First-principles data

crystal  symmetry  case  functional  remark  result  measured
tetragonal ordered TiTa2.5Nb0.5  I4/mmm  neutral point defect V_Ta (next to 8 Ta), 32-atom cell  r2SCAN+SOC  -  density of electronic states g(E) within roughly 0.4 eV on either side of the Fermi level 1.354 states/eV per atom  -
hexagonal Na3Sr3P2Sb  P-62m  -  PBEsol  -  formation energy per atom -0.81 eV per atom  -
tetragonal BaSc2Pt2  I4/mmm  neutral point defect Sc_Ba, 25-atom cell  r²SCAN  -  density of electronic states g(E) within roughly 0.4 eV on either side of the Fermi level 0.864 states/eV per atom  -
NaP  -  (001) film, about 10 Å thick, with Li for the outermost Na  HSE06  -  ionization energy 3.99 eV  -
Mg2YAg  -  thin film exposing the (110) face, about 7 Å thick, with Cd for the outermost Mg  PBEsol  -  vacuum work function 3.69 eV  -
triclinic TiNb4TaC6  P1  point defect S_C (next to 3 Nb, 1 Ta and 2 Ti), 1 in 18  r²SCAN  -  density of electronic states g(E) within roughly 0.4 eV on either side of the Fermi level 0.325 states/eV per atom  -
orthorhombic BaMg2O3  Immm  (100)-oriented surface, 3.5 Å film  LDA  -  conduction band minimum below the vacuum level 2.20 eV  -
trigonal La2Pd3NiGa2  P3m1  neutral point defect Ni_Ga (next to 3 Ni and 3 Pd), 32-atom cell, from the pure elements  PBEsol  -  ΔE_f 1.13 eV  -
triclinic GaInSbAs  P1  -  TASK  -  onset of the high-absorption region (α ≥ 10/μm) 1.969 eV; reflectivity R(λ = 589 nm) 33.84 %; refractive index at 589 nm 3.685; optical constant k at λ = 589 nm 0.574; refractive index at 193 nm 1.386; optical constant k at λ = 193 nm 2.435  -
monoclinic IrPtGe2  P21/m  neutral point defect V_Pt, 32-atom cell  r²SCAN  -  average outward relaxation of the first-neighbor shell around the defect -0.042 angstrom; max. displacement of host atoms 0.117 angstrom  -
MgLa2Y  I-4m2  -  SevenNet-l3i5 (machine-learned potential)  without LO-TO splitting  highest Γ-point phonon frequency 109 cm⁻¹  -
monoclinic Mg2GaAl2InO8  Cm  -  HSE06+BSE  -  reflectivity R(λ = 589 nm) 9.274 %; refractive index at 589 nm 1.876  -
trigonal Ti3SiO8  P3m1  -  LDA  doubtful: it includes the strain energy of another functional's geometry  SiO2–TiO2 mixing energy (P63/mmc endmembers as reference) 10.50 meV atom⁻¹  -
AuCuNi3Sn2  Cm  -  PET-OMat-S (machine-learned potential)  without LO-TO splitting  highest Γ-point phonon frequency 262 cm⁻¹  -
orthorhombic LaCo2Zn5  Immm  (010)-oriented surface, 7.2 Å film  LDA  doubtful: it includes the strain energy of another functional's geometry  specific surface energy 1.47 J/m2  -
orthorhombic Sr3AgIn  Cmcm  -  r2SCAN+D3(BJ)-ATM  -  average volume per atom 35.7 Å3/atom  -
Sr4In2Ga  R-3m  -  HSE06  doubtful: it includes the strain energy of another functional's geometry  formation energy per atom -0.32 eV per atom  -
rhombohedral CaPS3  R-3  -  rVV10  -  computed minimum vertical band gap 2.678 eV  -
monoclinic LiYI4  P2/m  free-standing 2D crystal, 1 layer  LDA  -  ionization energy 6.40 eV  -
monoclinic PdAgF4  P21/c  (001)-oriented surface, 5.6 Å film  HSE06  doubtful: a missing or small moment may come from starting with too little spin, or none  density of electronic states g(E) within roughly 0.2 eV on either side of the Fermi level 0.492 states/eV per atom  -
orthorhombic ScAuSnS2Se  Cmcm  (010)-oriented surface, 21.0 Å film  r2SCAN+SOC  -  ionization energy 4.93 eV  -
α-MgCl2  R-3m  free-standing 2D crystal, 2 layers  evGW0@PBEsol  doubtful  computed minimum vertical band gap 9.264 eV  bulk MgCl2 (R-3m): band gap = 9.2 eV
orthorhombic Cs2AgCuO4  Amm2  (010)-oriented surface, 10.4 Å film  HISS  doubtful: it includes the strain energy of another functional's geometry  specific surface energy 0.16 J/m2  -
triclinic Cd6SeTe5  P1  neutral point defect O_i, 24-atom cell, from the pure elements  r2SCAN+D3(BJ)  -  ΔE_f -0.15 eV  -